Simulation summary

r²SCAN+U predicts that Bi₂CuTiO₆ (space group P2₁/c) has a net magnetic moment μ of 0.00 Bohr magnetons per atom.